Pb substituting for Ga (next to 4 P) in Ga3Al4P6As [R3m] (1 in 9) was studied in DFT-r2SCAN, where its unit-cell parameter a equals 3.916 Å, its c equals 67.03 Å, its average bond length at the dopant site (4 nearest neighbors) equals 2.675 Å and its change in cell volume per atom equals 2.078 %.

Fe substituting for Hf in HfO2 [P42/nmc] (25% Fe) was studied in DFT-HSE06, where its unit-cell parameter a equals 3.555 Å, its c equals 5.206 Å, its average bond length at the dopant site (4 nearest neighbors) equals 1.797 Å and its change in cell volume per atom equals -0.781 %.

Se_I (site 1 of 2) in NbBr2I2 [Immm] (1 in 16) was studied in HSE06+D3, where its unit-cell parameter a equals 7.590 Å, its lattice constant b equals 8.667 Å, its c equals 10.21 Å, its average bond length at the dopant site (2 nearest neighbors) equals 2.462 Å and its change in cell volume per atom equals -0.365 %.

Within DFT-PBEsol, In_Ti (site 2 of 2) in beta-Ti4Bi2O11 (1 in 8) is found to have a unit-cell parameter a of 14.81 Å, a lattice constant b of 3.776 Å, a c of 10.03 Å, an average bond length at the dopant site (6 nearest neighbors) of 2.142 Å and a change in cell volume per atom of 2.608 %.

Within DFT-r2SCAN, W_Si in chalcopyrite-type ZnSiP2 (1 in 8) is found to have a unit-cell parameter a of 5.387 Å, a c of 10.53 Å, an average bond length at the dopant site (4 nearest neighbors) of 2.345 Å and a change in cell volume per atom of 1.256 %.

Ir substituting for Co in Heusler NbCo2Al [Fm-3m] (1 in 16) was studied in DFT-PBEsol, where its unit-cell parameter a equals 5.920 Å, its average bond length at the dopant site (8 nearest neighbors) equals 2.616 Å and its change in cell volume per atom equals 1.290 %.

Tl_Pb (site 2 of 3) in Sn4Pb4Se3Te5 [Cm] (12.5% Tl) was studied in DFT-r2SCAN, where its unit-cell parameter a equals 15.39 Å, its lattice constant b equals 8.940 Å, its c equals 7.797 Å, its average bond length at the dopant site (6 nearest neighbors) equals 3.281 Å and its change in cell volume per atom equals -0.788 %.

AuSeO4 [I-4] was studied in DFT-r2SCAN, where its unit-cell parameter a equals 6.271 Å, its c equals 4.460 Å, its volumetric mass density equals 6.436 g/cm³, its mean nearest-neighbor separation equals 1.751 Å and its average distance d_avg from Se to the 4 nearest atoms equals 1.671 Å.

NiAgCu5 [R3m] was studied in DFT-r2SCAN, where its unit-cell parameter a equals 2.594 Å, its c equals 44.01 Å, its volumetric mass density equals 9.408 g/cm³, its mean nearest-neighbor separation equals 2.518 Å and its smallest interatomic separation equals 2.474 Å.

Cu_Mg (next to 12 Co, 3 Mg and 1 Nb) in Co8NbMg3 [P3m1] (1 in 9) was studied in DFT-r2SCAN, where its unit-cell parameter a equals 4.788 Å, its c equals 7.801 Å, its average bond length at the dopant site (16 nearest neighbors) equals 2.805 Å and its change in cell volume per atom equals -1.084 %.

Within DFT-r2SCAN, F_O (2-fold site) in Rh2PtCdO6 [Cmmm] (1 in 24) is found to have a unit-cell parameter a of 7.177 Å, a lattice constant b of 10.29 Å, a c of 3.105 Å, an average bond length at the dopant site (2 nearest neighbors) of 2.076 Å and a change in cell volume per atom of 0.410 %.

Experimentally, Ru2Si (orthorhombic, Pnma) has a density of 9.75 g/cm³. Ru2Si [C2/m] was studied in DFT-r2SCAN, where its unit-cell parameter a equals 10.11 Å, its lattice constant b equals 2.833 Å, its c equals 5.633 Å, its volumetric mass density equals 9.844 g/cm³, its mean nearest-neighbor separation equals 2.409 Å and its conventional unit-cell parameter β equals 105.7 deg.

In_Co in double perovskite PtCoLa2O6 (1 in 4) was studied in DFT-r2SCAN, where its unit-cell parameter a equals 5.583 Å, its lattice constant b equals 5.772 Å, its c equals 9.729 Å, its average bond length at the dopant site (6 nearest neighbors) equals 2.134 Å and its change in cell volume per atom equals 2.235 %.

Br_Cl in TiTl2FCl4 [P4/mmm] (1 in 16) was studied in DFT-HSE06, where its unit-cell parameter a equals 7.627 Å, its c equals 3.962 Å, its average distance from the impurity site to its closest neighbour equals 2.614 Å and its change in cell volume per atom equals 0.668 %.

Co_Si in Hf3Si2 [P4/mbm] (1 in 12) was studied in DFT-r2SCAN, where its unit-cell parameter a equals 6.993 Å, its c equals 3.660 Å, its average bond length at the dopant site (9 nearest neighbors) equals 2.695 Å and its change in cell volume per atom equals -0.227 %.

Ge_Si (site 5 of 5) in Ti3Si5C8 [Cm] (1 in 10) was studied in DFT-r2SCAN, where its unit-cell parameter a equals 21.33 Å, its lattice constant b equals 3.177 Å, its c equals 5.596 Å, its average bond length at the dopant site (4 nearest neighbors) equals 1.971 Å and its change in cell volume per atom equals 1.029 %.